Calculated properties

HISS gives the (110) surface of BaGeP₂ (space group I4̄2d) (20.3 Å film) a calculated band gap of 1.56 eV.